DFT results

formula & case & method & remark & result \\
\hline
amorphous SiO₂ with 4.1 OH/nm² & band of the Si-O stretch of OH bonded to Si (mixed with the motion of the slab's own bonds; 4 modes per cell) at the reacting site before the step O-H* + SiMe3(OMe) → O-SiMe2(OMe)* + CH4, 1.5 nm² per periodic cell & r2SCAN+rVV10 & one small patch, and a learned potential made the glass & mean internuclear distance r of the bonds taking part in the stretch 1.618 Å; bond-projected interatomic force constant in Cartesian coordinates 28.2 eV/Å²; weight of the assigned motion in the band 78 % \\
H/Ge(111) at 1 ML coverage (one H atop each surface Ge) & band of the Ge-H stretch of GeH bonded to three Ge (4 modes per cell) at the reacting site after the step Ge-H* + MoO2Cl2 → Ge-MoO2Cl* + HCl, 1.2 nm² per periodic cell & r2SCAN+rVV10 & the product may have lower forms & mean internuclear distance r of the bonds taking part in the stretch 1.541 Å; bond-projected interatomic force constant in Cartesian coordinates 15.1 eV/Å² \\
amorphous InGaZnO₄ with 6.9 OH/nm² & band of the Mo-O stretch of O bonded to Ga and Mo (the lower in wavenumber of 2 such; one mode per cell) at the reacting site after the step O-MoO2Cl* + H2O → O-MoO2(OH)* + HCl (earlier: MoO2Cl2 binds at O-H and loses Cl as HCl), 1.2 nm² per periodic cell & rev-vdW-DF2 & one small patch, and a learned potential made the glass; the product may have lower forms & mean internuclear distance r of the bonds taking part in the stretch 1.834 Å \\
Si(110) surface with all other sites capped by H & band of the Si-N stretch of NH2 bonded to Si (one mode per cell) at the reacting site after the step NH3(g) → NH2* + H* (at two bonded surface atoms (bare Si and bare Si)), 1.3 nm² per periodic cell & rev-vdW-DF2 & the product may have lower forms & mean internuclear distance r of the bonds taking part in the stretch 1.743 Å \\
bare Ru(0001) & band of the symmetric Ru-Si stretch of Si bonded to three Ru (one mode per cell) at the reacting site after the step SiH2Cl* → SiH2* + Cl* (earlier: SiH2Cl2 dissociates at its bond to Cl), 1.0 nm² cell & PBEsol & two H had left the Si atom beforehand, which the equation doesn't show; the product may have lower forms & mean internuclear distance r of the bonds taking part in the stretch 2.348 Å \\
β-Si₃N₄(0001) with 6.0 NH₂/nm² and 6.0 NH/nm² & band of the symmetric Si-Cl stretch of Cl bonded to Si (mixed with the skeletal bend at SiH bonded to two Cl and N; one mode per cell) at the reacting site after the step N-H* + SiHCl3 → N-SiHCl2* + HCl, 1.5 nm² per periodic cell & PBEsol & the product may have lower forms & mean internuclear distance r of the bonds taking part in the stretch 2.074 Å \\
bare InP(110) & band of the Hf-Cl stretch of Cl bonded to Hf (one mode per cell) at the reacting site after the step HfCl4 → HfCl3* + Cl*, 1.5 nm² cell & PBEsol & the product may have lower forms & mean internuclear distance r of the bonds taking part in the stretch 2.280 Å \\
hydroxylated monoclinic HfO2(-111), with 2.3 terminal OH and 2.3 bridging OH per nm² & band of the Hf-O stretch of OH bonded to Hf (mixed with the torsion of OH bonded to Hf; one mode per cell) at the reacting site before the step O-H* + InMe3 → O-InMe2* + CH4, 1.3 nm² cell & r2SCAN+rVV10 & - & mean internuclear distance r of the bonds taking part in the stretch 2.037 Å; bond-projected interatomic force constant in Cartesian coordinates 12.6 eV/Å²; weight of the assigned motion in the band 75 % \\
W(110)-(2×1)-O with O in threefold hollows at half-monolayer coverage & band of the symmetric C-H stretch of CH3 bonded to N (one mode per cell) at the reacting site after the step SiMe3(NMe2) → SiMe3* + NMe2*, 1.1 nm² per periodic cell & rev-vdW-DF2 & the product may have lower forms & mean internuclear distance r of the bonds taking part in the stretch 1.104 Å \\
clean Ir(111) surface & band of the symmetric C-H stretch of CH3 bonded to C (the lower in wavenumber of 2 such; one mode per cell) at the reacting site after the step ZnEt2 → ZnEt* + Et*, 1.0 nm² per periodic cell & PBEsol & the product may have lower forms & mean internuclear distance r of the bonds taking part in the stretch 1.111 Å \\
anatase (001) surface of TiO₂, hydroxylated with 4.7 terminal OH per nm² & band of the Ti-O stretch of OH bonded to Ti (the lower in wavenumber of 2 such; 3 modes per cell), 1.3 nm² per periodic cell & r2SCAN+rVV10 & the real surface's full reconstruction is left out & mean internuclear distance r of the bonds taking part in the stretch 1.843 Å; bond-projected interatomic force constant in Cartesian coordinates 16.7 eV/Å²; weight of the assigned motion in the band 77 % \\
TiN(111), with a full layer of F in the places of the next N & band of the symmetric Ti-F stretch of F bonded to three Ti (mixed with the motion of the slab's own bonds; the lower in wavenumber of 2 such; 11 modes per cell), 0.9 nm² per periodic cell & r2SCAN+rVV10 & an idealized termination & mean internuclear distance r of the bonds taking part in the stretch 2.129 Å; bond-projected interatomic force constant in Cartesian coordinates 4.0 eV/Å² \\